Simulation summary

rocksalt-structured Ga0.75Sc0.25N with substitutional In at a cation fraction of 12.5% (fully relaxed, single Ga30Sc12In6N48 SQS) was studied in DFT (LDA) (remark: the same calculation in r2SCAN+rVV10 missed its lab check), where its energy relative to the wurtzite phase equals 418.1 meV per formula unit.
a wurtzite AlN(0001) capacitor with N-terminated WN(0001) electrodes under short-circuit boundary conditions (thickness = 8 cation planes, misfit strain applied to the NiAs-type WN electrodes, abrupt interfaces and a single domain assumed) was studied in spin-polarized r2SCAN+rVV10 on geometries relaxed without spin (remark: the same calculation in HSE06 missed its lab check; an electrode reconstructed; sensitive to spin), where its electron barrier (interface that the polarization points away from) equals 3.88 eV, its electron barrier (interface that the polarization points toward) equals 4.13 eV, its hole barrier (interface that the polarization points away from) equals 1.05 eV and its hole barrier (interface that the polarization points toward) equals 0.80 eV.
The initial uptake of bis(2,4-dimethylpentadienyl)ruthenium with no inhibitor on Cu2O(100) at a bridging OH coverage of 5.6 nm⁻² (a proxy for the native oxide on Cu) versus amorphous SiO2 at a surface OH coverage of 4.1 nm⁻² (precursor partial pressure 10 Pa) was studied in transition-state theory on optB88-vdW//r2SCAN+rVV10 (no better than guessing on published processes) (remark: r2SCAN+rVV10 missed its lab check on sticking probabilities; first steps on ideal surfaces, not a film's selectivity; one patch of a glass that a learned potential made; the slab has a lower form; this approach missed its lab check on selectivity; uptake on SiO2 is rough; uptake on oxidised Cu may be too low), where its log10 of the uptake rate on oxidised Cu over that on SiO2 (250 °C) equals -1.3 and its log10 of the uptake rate on oxidised Cu over that on SiO2 (350 °C) equals -1.4.
Within transition-state theory on HSE06-D3(BJ)//r2SCAN+rVV10, the etch step (*Ge)2GeF2 + HF(g) → (*Ge)GeF3 + *GeH (HF breaking the Ge-Ge back bond; once the site has reacted with 1 F2) on Si0.5Ge0.5(100)-(2×1) with one F per dimer atom (1.22 nm² slab cell) (remark: r2SCAN+rVV10 missed its lab check on barriers; one random arrangement of the alloy) is found to have a log10 of the rate of crossing the barrier in s⁻¹ (from the gas at 1 Torr, per free site, 25 °C) of -22.2, a log10 of the rate of crossing the barrier in s⁻¹ (from the gas at 1 Torr, per free site, 250 °C) of -11.4, a log10 of the rate of crossing the barrier in s⁻¹ (from the gas at 1 Torr, per free site, 600 °C) of -5.6, a log10 of the rate constant of crossing the barrier in s⁻¹ (from the adsorbed state, 25 °C) of -18.9, a log10 of the rate constant of crossing the barrier in s⁻¹ (from the adsorbed state, 250 °C) of -5.3 and a log10 of the rate constant of crossing the barrier in s⁻¹ (from the adsorbed state, 600 °C) of 1.9.
Within a collision-limit estimate on ωB97M(2)//PBE0-D3(BJ), the gas-phase reaction [LuMe3]2 → 2 LuMe3 (remark: not checked against measurements) is found to have a log10 of an upper bound on the high-pressure rate constant in s⁻¹ (200 °C) of -6.5, a log10 of an upper bound on the high-pressure rate constant in s⁻¹ (300 °C) of -2.1 and a log10 of an upper bound on the high-pressure rate constant in s⁻¹ (400 °C) of 1.0.
Within DFT-PBEsol, the band of the Hf-Cl stretch of Cl bonded to Hf (the higher in wavenumber of 2 such; one mode per cell) at the reacting site after the step HfCl4 → HfCl3* + Cl* on clean p(2×2)-reconstructed Si(100) surface with asymmetric dimers (1.2 nm² per periodic cell) (remark: the product may have lower forms) is found to have a harmonic wavenumber of 389 cm-1.
An In atom (bonded to 6 O; 3.67 Å from the defect) at interstitial H (charge +1; as a hydroxyl; nearest metals Zn at 2.3 Å, In at 2.6 Å, In at 2.6 Å, Zn at 2.6 Å and In at 3.0 Å) in amorphous In-Ga-Zn-O (In:Ga:Zn = 4:2:3) was studied in LAK on r2SCAN geometries (remark: such values missed their lab check, which had only other elements; a learned potential made the glass; the structure isn't a minimum in HSE06; includes a lasting rearrangement of the glass), where its quadrupole coupling C_Q of ¹¹⁵In equals -222 MHz.
A Ga atom (neighbours O at 1.86, 1.86, 1.88 and 1.92 Å; nearest metal Ga at 2.81 Å; 2.28 Å from the defect) at an O vacancy (charge +1; the missing O was bonded to 3 Ga; nearest metals Ga at 1.9 Å, Ga at 2.3 Å, Ga at 2.9 Å, Ga at 3.2 Å and Ga at 3.5 Å) in amorphous Ga2O3 was studied in DFT-r2SCAN (remark: a learned potential made the glass; this form is never the stable one in HSE06), where its net s spin on the atom (in its PAW sphere) equals 0.001 electrons, its net p spin on the atom (in its PAW sphere) equals 0.001 electrons and its net d spin on the atom (in its PAW sphere) equals 0.003 electrons.